Calculated properties

HSE run on NiV₇ (Im3̄m, #229), Cu_Ni center, 1 in 4 finished: density of states within about 0.4 eV of the Fermi level = 0.939 states/eV per atom
EV93 run on Ca₂RbCl₅ (Immm, #71), V_Cl⁰ center (3-fold site), 32-atom cell finished: net spin moment of the cell = 1.03 μB, largest spin moment on one atom = 0.054 μB
HISS run on Mo₃WNb₂ (Cmmm, #65) finished: density of states within about 0.4 eV of the Fermi level = 0.434 states/eV per atom
HISS run on NiRhMo₂(110) slab (Pmmm, #47), 6.6 Å film finished: density of states within about 0.2 eV of the Fermi level = 0.629 states/eV per atom
PET-OMAD-S+D3(BJ) (machine-learned potential) run on Mg₂SbAsSe₆ (R3, #146) finished: shear modulus (Hill average) = 22.17 GPa, Young's modulus (Hill average) = 54.82 GPa, highest zone-centre vibration of the computed cell = 299.0 cm⁻¹, energy of mixing from MgSbSe3 and MgAsSe3 in the R-3 structure = 0.828 meV/atom, Poisson's ratio (Hill average) = 0.237
r²SCAN run on InZnZr₂(100) slab (I4/mmm, #139), 8.7 Å film finished: mean distance to the nearest neighbour = 2.952 Å, distance between the film's outermost nuclei = 6.832 Å, shortest distance between two atoms = 2.936 Å
LDA run on YK₃Cl₆ (R3̄, #148), Clᵢ⁰ center, 30-atom cell, from the pure elements (remark: doubtful: it includes the strain energy of another functional's geometry) finished: defect formation energy = 0.4 eV
PBEsol+D3(BJ) run on SbSeCl (C2/m, #12), isolated sheet, 2 layers finished: electron affinity = 4.9 eV
OFR2 run on CaIrGaAl (C2/m), (001) surface, 14.2 Å film (remark: doubtful: it includes the strain energy of another functional's geometry) finished: surface energy = 1.1 J/m2
GGA-PBEsol run on In4N2PAs (P-42m), neutral As vacancy, 32-atom cell, from the pure elements finished: defect formation energy = 0.5 eV
PET-OMat-S (machine-learned potential) run on Co₈Fe₄SiGe₃ (Pm3̄m, #221) finished: energy of formation = -0.2 eV/atom
PET-OMat-S (machine-learned potential) run on HgCu₂SiS₃Se (Cm, #8) (remark: without LO-TO splitting) finished: top optical phonon = 471 cm-1
HSE run on Y₄CS₃(100) slab (I4/mmm, #139), 8.1 Å film finished: work function = 2.3 eV
GGA-PBEsol run on tetragonal AlPt₃ (P4/mbm, #127), Y_Pt center (site 2 of 3), 1 in 24 finished: density of states within about 0.4 eV of the Fermi level = 0.444 states/eV per atom
r2SCAN+D3(BJ) run on WTa₂Te₃S₃ (Cm, #8) finished: density of states within about 0.4 eV of the Fermi level = 0.257 states/eV per atom
GGA-PBEsol run on NiIrY₂(100) slab (P2₁/m, #11), 5.2 Å film finished: density of states within about 0.2 eV of the Fermi level = 0.734 states/eV per atom
GGA-PBEsol run on HgCdMg₂Se₄ (I4̄2m, #121), Bi_Se center, 1 in 16 (remark: doubtful) finished: substitution energy = 2.7 eV
AM05 run on Rb2LaOsO6 (Fm-3m), Sc substituting for La, 1 in 4 (remark: doubtful: it includes the strain energy of another functional's geometry) finished: substitution energy = 0.8 eV
r²SCAN run on TiV₂Ag₂S₆(010) slab (C2/m, #12), 9.9 Å film finished: mean distance to the nearest neighbour = 2.320 Å, distance between the film's outermost nuclei = 8.770 Å, shortest distance between two atoms = 2.233 Å
r²SCAN run on BaGe₇P₁₂ (R3̄, #148), Pb_P center (site 1 of 2), 1 in 24 finished: substitution energy = 1.4 eV
HSE run on Ge9Si7 (Cm), neutral Ge vacancy (site 3 of 9), 48-atom cell, Si-rich (remark: doubtful: it includes the strain energy of another functional's geometry) finished: defect formation energy = 3.8 eV
r²SCAN run on Ti5Si3N (P63/mcm), neutral Ti vacancy (17-fold site), 36-atom cell finished: density of states within about 0.4 eV of the Fermi level = 0.540 states/eV per atom
optB86b-vdW run on Sc2C (P-3m1), Sb substituting for Sc, 1 in 18 (remark: doubtful: it includes the strain energy of another functional's geometry) finished: substitution energy = 1.5 eV
PET-OMat-S (machine-learned potential) run on Al₄Ga₂As₃Sb₃ (Pm, #6), V_Al⁰ center (site 3 of 4), 24-atom cell, from the pure elements finished: defect formation energy = 2.0 eV